DFT results

crystal; space group; case; functional; remark; result
amorphous InGaZnO4 with a surface OH density of 6.9 nm⁻²; -; intact adsorbed AlEt3, adsorbed at an areal density of 0.86/nm²; r2SCAN on r2SCAN+rVV10 geometries; "one small patch, and a learned potential made the glass; the surface is metastable, as it has a lower form; at best metastable, as a reacted form is lower"; ΔE_vac relative to the adsorbate-free surface 0.42 eV
gaseous Ni(MeCp)2; -; name: bis(methylcyclopentadienyl)nickel; ωB97M-V without VV10//ωB97X-D3(BJ); -; molecular dipole moment 0.44 D
single Ru atom adsorbed at a close-packed step of Cu(100); -; -; transition-state theory on PBEsol with r2SCAN+rVV10's prefactor; "the same calculation in r2SCAN+rVV10 missed its lab check on barriers; the adatom is metastable, as it's lower once it enters or rearranges the surface; the prefactor is assumed, and may be tenfold off"; "exchange-mediated step-descent rate per path, 25 °C 1.2e+06 s⁻¹; exchange-mediated step-descent rate per path, 100 °C 2.4e+07 s⁻¹; exchange-mediated step-descent rate per path, 250 °C 7.5e+08 s⁻¹; exchange-mediated step-descent rate per path, 400 °C 5e+09 s⁻¹"
H-covered GaN(0001); -; reaction H* + H* → H2(g) (recombinative desorption) at two neighbouring top atoms (Sc-H and Ga-H), H on three top atoms in four, 1.05 nm² cell; r2SCAN+rVV10; -; "Bader partial charge of the reacting gallium atom at the transition state 1.02 e; Bader partial charge of the reacting scandium atom at the transition state 1.88 e"
gaseous ZrClBr2; -; name: dibromochlorozirconium; ωB97X-D3(BJ); -; "harmonic wavenumber of normal mode 1 of 6 in order of increasing frequency 50 cm⁻¹; harmonic wavenumber of normal mode 2 of 6 in order of increasing frequency 60 cm⁻¹; harmonic wavenumber of normal mode 3 of 6 in order of increasing frequency 76 cm⁻¹; harmonic wavenumber of normal mode 4 of 6 in order of increasing frequency 257 cm⁻¹; harmonic wavenumber of normal mode 5 of 6 in order of increasing frequency 335 cm⁻¹; harmonic wavenumber of normal mode 6 of 6 in order of increasing frequency 421 cm⁻¹"
gaseous PtOBr2⁻; -; anion of: dibromooxoplatinum; ωB97M-V//ωB97X-D3(BJ); -; spin multiplicity of the ground state 2
elementary step SiFCH3* + * → CH3* + SiF* on tetragonal WSi2(112) with Si termination; -; -; harmonic transition-state theory on r2SCAN+rVV10//rev-vdW-DF2; "the same calculation in rev-vdW-DF2 missed its lab check on barriers; the surface itself rearranges"; log10(k_rev/s⁻¹) at 300 °C, per site at unit coverages 0.7
splitting of chemisorbed CH3I into adsorbed CH3 and an iodine adatom on Si-terminated CoSi2(111); -; -; r2SCAN+rVV10//rev-vdW-DF2; the same calculation in rev-vdW-DF2 missed its lab check; "reaction barrier measured from the adsorbed reactant 0.77 eV; apparent activation barrier, referenced to the gas-phase reactant 0.11 eV"
SiBr3Cl on Si-terminated C54-TiSi2(111); -; -; r2SCAN+rVV10//rev-vdW-DF2; the same calculation in rev-vdW-DF2 missed its lab check; "adsorption energy E_ads (negative = bound) -0.48 eV; energy of formation from HCl(g), SiH4(g), HBr(g) and H2(g) -3.65 eV"
clean GaN(0001) with N adatoms; -; reaction 2 N (adatoms) → N2(g) (desorption of a group V dimer) at two adatoms in neighbouring hollows (bare N and bare N), not counting the cost of moving one adatom there from the 2×2 pattern, 1.05 nm² cell; RPBE//r2SCAN+rVV10; not checked against measurements; ΔE_rxn (separated products) -0.81 eV
unsupported (010) nanosheet comprising 8 cationic layers of orthorhombic Pca21-Hf0.5Zr0.5O2; -; c-axis polarization, alternating hafnium and zirconium planes, H2O uptake of 2 per 27 Å² per side; HSE06 on r2SCAN+rVV10 geometries; "this method missed its lab check; sensitive to the arrangement of H; the k-mesh can miss a band edge"; IE from the bulk valence band edge (two-face mean) 7.78 eV
bare W(110) surface; -; "reaction AlMe2* → AlMe* + Me* (further dissociation; following AlMe3 → AlMe2* + Me*; the grafted Al is bonded to four W of the surface), periodic surface cell, 1.13 nm²"; r2SCAN+rVV10; -; "Bader partial charge of the reacting tungsten atom at the transition state 0.03 e; Bader partial charge of the reacting aluminum atom at the transition state 1.74 e; Bader partial charge of the reacting carbon atom at the transition state -0.71 e"
2×1-reconstructed (100) face of silicon with each row consisting of identically oriented OH–Si–Si–H dimers; -; gain peak (mostly the Si-H stretch of SiH bonded to three Si) in the infrared difference spectrum (after less before, reacting groups only, field normal to the surface, 20 cm-1 line width) of the step O-H* + HfCl4 → O-HfCl3* + HCl, supercell cross-section 1.2 nm²; r2SCAN+rVV10; the product may have lower forms; harmonic vibrational frequency 2189 cm⁻¹
amorphous In-Ga-Zn oxide (In:Ga:Zn = 5:1:6); -; "O atom (bonded to 1 Ga and 3 Zn; 3.35 Å from the defect) at an O vacancy holding one H (charge -1; as H on metal; the missing O was bonded to 2 In and 2 Zn; nearest metals Zn at 2.0 Å, Zn at 2.1 Å, In at 2.1 Å, In at 2.3 Å and In at 3.7 Å)"; r2SCAN; "not checked against measurements; a learned potential made the glass; metals trap two of the electrons, and in HSE06 such forms are almost never as stable as charge +1; includes a lasting rearrangement of the glass; without the cell's charged background, about 0.2 eV higher per unit of positive charge; with the core hole its sign may differ"; "ΔE_B(O 1s, initial state) with respect to the pristine-film O average 0.25 eV; initial-state oxygen 1s core-electron binding energy minus that of the same atom without the defect 0.10 eV"
aqueous half-reaction [Co(OH)(H2O)5]²⁺ + e⁻ ⇌ [Co(OH)(H2O)5]⁺; -; -; r2SCAN-D4/SMD//B3LYP-D4 with no outer waters and a literature proton hydration energy; "the same calculation in ωB97M-V/SMD missed its lab check; the method's mean absolute error on like measurements is 0.26 V"; standard reduction potential vs. SHE 1.17 V
a-InGaZnO (In:Ga:Zn = 1:2:1); -; O atom (bonded to 2 In and 2 Ga at 1.87 to 2.48 Å), pristine, quenched model 4; HSE06 on r2SCAN geometries; "such values missed their lab check; a learned potential made the glass"; ¹⁷O NMR quadrupolar coupling parameter C_Q 3.09 MHz
attack of HF2⁻, accompanied by NH4⁺, that cleaves the Si–O bond of Si(OSiH3)F2-OSiH3 (a molecular model of SiO2) in water; -; 3 extra explicit H2O, [preassociated etchant] = 1 M, associative mechanism; ωB97M-V/C-PCM//B3LYP-D4; this method missed its lab check; Gibbs energy ΔG of the post-reactive complex relative to the reactants at infinite separation (25 °C) 1.1 kJ/mol
bare (110) face of InP; -; "Cl atom (in Cl3Hf; bonded to Hf; Cl-Hf 2.34 Å; one of 2 alike) of the adsorbed product of the step HfCl4 → HfCl3* + Cl*, adsorbed at an areal density of 0.68/nm²"; HSE06 ΔSCF on r2SCAN+rVV10 geometries; "its lab check passed, but had no case like this; the product may have lower forms"; BE(Cl 2p3/2) relative to E_vac of the surface prior to adsorption (single-line experimental calibration) 204.85 eV
gaseous WOI4; -; 10 Pa in 100 Pa of N2; unimolecular rate theory on CCSD(T)//PBE0-D3(BJ); the same calculation in ωB97M-V missed its lab check on main-group rates; "common logarithm of the upper bound to the total one-step unimolecular thermal decomposition rate in s⁻¹ at 100 °C -0.6; common logarithm of the upper bound to the total one-step unimolecular thermal decomposition rate in s⁻¹ at 200 °C 2.0; common logarithm of the upper bound to the total one-step unimolecular thermal decomposition rate in s⁻¹ at 300 °C 3.5; common logarithm of the upper bound to the total one-step unimolecular thermal decomposition rate in s⁻¹ at 400 °C 4.5; lower-limit temperature for total one-step unimolecular decomposition at 0.01 s⁻¹ 65 °C"
the gas-phase dissociative ionization e⁻ + C2F4 → C2F3 + F⁺ + 2 e⁻; -; parent molecule: tetrafluoroethylene; B2GP-PLYP-D3(BJ)//ωB97X-D3(BJ); this method's mean absolute error is over its lab check's limit; thermodynamic threshold (T = 0 K) 22.74 eV
e + IrO2Br → O + IrOBr+ + 2e (dissociative ionization, gas phase); -; -; PBE0-D3(BJ)//ωB97X-D3(BJ); not checked against measurements; thermodynamic threshold (T = 0 K) 14.58 eV
CrB-type calcium monosilicide; Cmcm; -; r2SCAN + Boltzmann transport; this method missed its lab check; "electron mean free path in the a direction at 295 K, as the ρλ product over the electron-phonon resistivity 7.87 nm; electron mean free path λ along b at 295 K, from the ρλ product and the phonon-limited resistivity 8.04 nm; electron mean free path in the c direction at 295 K, as the ρλ product over the electron-phonon resistivity 9.26 nm; current-weighted electron MFP along a at 295 K 8.95 nm; b-axis electron mean free path at 295 K (current-weighted average) 9.61 nm; current-weighted average electronic mean free path in the c direction at 295 K 10.5 nm"
the gas-phase dissociative ionization e⁻ + SiF3(NEtMe) → SiF2(NEtMe) + F⁺ + 2 e⁻; -; -; r2SCAN-D4//ωB97X-D3(BJ); not checked against measurements; thermodynamic threshold (T = 0 K) 24.32 eV
clean (100) facet of TiN; -; ordered monolayer of the phosphonic acid C12H11O3P (R-PO(OH)2 → RPO3H* + ½ H2, R = biphenyl-4-yl), 2-molecule cell, 3.2 molecules/nm²; optB88-vdW on rev-vdW-DF2 geometries; not checked against measurements; grafting energy per molecule from the vapour onto the ungrafted surface (favourable when negative) -4.00 eV